HoPO₄ [P2₁/c] was studied in hybrid DFT (HSE06), where its crystallographic density Dx equals 6.41 g/cm^3 and its energy above the convex hull of competing phases equals 54 meV per atom.

NaCuMgTe2 [P3m1] was studied in r²SCAN+rVV10, where its crystallographic density Dx equals 4.54 g/cm^3, its energy above the convex hull of competing phases equals 28 meV per atom and its E_coh equals 3.16 eV atom⁻¹.

Within r²SCAN+rVV10, Li2Ba5W3O15 [P63mc] is found to have a crystallographic density Dx of 7.34 g/cm^3, an energy above the convex hull of competing phases of -21 meV per atom and an E_coh of 6.21 eV atom⁻¹.

CaNi₃Ga₂ [P6/mmm] was studied in DFT (r2SCAN), where its crystallographic density Dx equals 6.65 g/cm^3, its E_coh equals 4.06 eV atom⁻¹ and its DOS at EF equals 0.36 per eV per atom.